First-principles data

hybrid DFT (HSE06) gives tetragonal ordered Mg0.6Hg0.4S0.8Se0.2 (space group I-4m2) a calculated band gap of 1.63 eV.

DFT (r2SCAN) gives NbIr (space group P4/mmm) (+1% uniaxial strain along [001]) a reflectance at 589 nm of 55.28 %, a refractive index at 193 nm of 1.306 and an extinction coefficient at 193 nm of 2.830.

r2SCAN+D4 gives orthorhombic In3PAs2 (space group Immm) a volume of 21.9 Å³ per atom.

DFT (r2SCAN) predicts that ScAg2O4 (space group I41/a) has a lattice constant a of 5.744 Å, a lattice constant c of 9.811 Å, a density of 6.662 g/cm³, a mean distance to the nearest neighbour of 2.086 Å, a shortest distance from O to its first shell of neighbours of 2.064 Å and a longest distance from O to its first shell of neighbours of 2.333 Å.

DFT (r2SCAN) gives monoclinic Zr2HfBa3As6 (space group C2/m) an elastic Debye temperature of 285.9 K.

DFT (r2SCAN) gives In4NAs2Sb (space group R3m) (-2% uniaxial strain along [0001]) a mean transverse strain of 0.608 %.

DFT (PBEsol) predicts that hexagonal chromium diphosphide (space group P-6m2) (remark: without LO-TO splitting) has a highest zone-center phonon frequency of 539 cm⁻¹.

DFT (r2SCAN) gives tetragonal triiron aluminide (space group I4/mmm) (-2% equibiaxial strain in (001)) a net magnetic moment of 1.76 μB per atom. In experiments on unstrained Fe3Al (Fm-3m), the saturation moment per atom is 1.3 μB.